DFT results

1. Nb2PtAl3 (Cmmm): BEEF-vdW mean atomic volume 16.2 Å^3/atom
2. copper niobium oxide (Cu3Nb2O8) (P-1, no. 2): HSE (remark: not the ground state) magnetic moment per atom 0.23 Bohr magnetons per atom
3. scandium titanium gallium oxide (Sc2TiGaO) (P4/mmm, no. 123): SevenNet-0 (machine-learned potential) (remark: doubtful: it relaxed to a cell whose proportions differ from the given one's by over 8%) elastic stiffness c44 40.99 GPa, Poisson's ratio νH in the Hill approximation 0.270, longitudinal wave speed cL in a polycrystal 5.957 km/s, isotropic aggregate VS 3.342 km/s, ΘD (elastic) 441.3 K
4. Ca2N2S (C2/c, no. 15): PBEsol+D3(BJ) DOS within ~0.4 eV of EF 0.507 states/eV per atom
5. intermetallic MgMo2Rh3 (P4/mmm, no. 123): GGA-PBEsol mean atomic volume 14.4 Å^3/atom
6. magnesium tin oxide (MgSnO3) (P21/m, no. 11), uniaxially strained by -0.8% along [010]: DSH computed band gap 5.91 eV [experiment: MgSnO3 (phase not stated): optical gap 3.38 eV (film, direct allowed, spray-deposited from 1:1 Mg:Sn solution, annealed at 500 C, Tauc plot)]
7. intermetallic VWIrPt (Pmmm, no. 47): PET-OMat-S (machine-learned potential) formation enthalpy -0.40 eV/atom
8. NbWSiP (Imm2, no. 44): HSE DOS within ~0.2 eV of EF 0.136 states/eV per atom